With r²SCAN, we obtain for Cu4TiSe4 (I-42m) a copper 3d occupation number per atom of 9.7, a band center ε_3d − E_VBM of occupied Cu states of -2.05 eV, a titanium 3d occupation number per atom of 2.9, a band center ε_3d − E_VBM of occupied Ti states of -2.44 eV, a selenium 4p occupation number per atom of 4.8 and a band center ε_4p − E_VBM of occupied Se states of -3.63 eV. With r2SCAN+U+rVV10, we obtain for WHBr6 (P-1) a tungsten 5d occupation number per atom of 4.3, a hydrogen 1s occupation number per atom of 0.6, a band center ε_1s − E_VBM of occupied H states of -6.05 eV, a bromine 4p occupation number per atom of 5.2 and a band center ε_4p − E_VBM of occupied Br states of -2.25 eV. With r2SCAN+rVV10, we obtain for Cs₃AuTe (P2₁/m, #11) a cesium 5p occupation number per atom of 6.0, a band center ε_5p − E_VBM of occupied Cs states of -9.82 eV, a gold 5d occupation number per atom of 9.9, a band center ε_5d − E_VBM of occupied Au states of -3.32 eV, a tellurium 5s occupation number per atom of 1.8 and a band center ε_5s − E_VBM of occupied Te states of -10.11 eV. Calculations on Au2MnGe (Pmma) with r²SCAN yield a germanium 4p occupation number per atom of 3.0 and a Ge 4p-band center vs. E_F (occupied states) of -3.64 eV. With r²SCAN, we obtain for V₁₄WFe (Cmmm, #65) a vanadium 3d occupation number per atom of 4.0, a V 3d-band center vs. E_F (occupied states) of -1.42 eV, a tungsten 5d occupation number per atom of 5.2, a W 5d-band center vs. E_F (occupied states) of -2.29 eV, an iron 3d occupation number per atom of 6.8 and a Fe 3d-band center vs. E_F (occupied states) of -2.20 eV. Calculations on UCu₂P₂ (P3̄m1, #164) with r²SCAN yield a uranium 6d occupation number per atom of 2.8, a uranium 5f occupation number per atom of 3.0, a U 5f-band center vs. E_F (occupied states) of -0.68 eV, a copper 3d occupation number per atom of 9.7, a Cu 3d-band center vs. E_F (occupied states) of -3.25 eV and a phosphorus 3p occupation number per atom of 3.9. With r²SCAN, we obtain for MoCr₂Pt₈ (C2/m, #12) a molybdenum 4d occupation number per atom of 5.1, a Mo 4d-band center vs. E_F (occupied states) of -3.43 eV, a chromium 3d occupation number per atom of 4.9, a Cr 3d-band center vs. E_F (occupied states) of -2.11 eV, a platinum 5d occupation number per atom of 8.9 and a Pt 5d-band center vs. E_F (occupied states) of -3.77 eV. With r2SCAN+rVV10, we obtain for AgSn₂Sb (R3̄m, #166) a silver 4d occupation number per atom of 9.8, an Ag 4d-band center vs. E_F (occupied states) of -5.14 eV, a tin 5s occupation number per atom of 1.7, a Sn 5s-band center vs. E_F (occupied states) of -6.84 eV, a tin 5p occupation number per atom of 2.5 and a Sn 5p-band center vs. E_F (occupied states) of -3.02 eV.